DFT results

crystal	symmetry	theory	density of states N(E) averaged over approximately E_F ± 0.4 eV [states/eV per atom]
Y₂CuZn₄Ga₃	P-4m2	PBEsol	0.356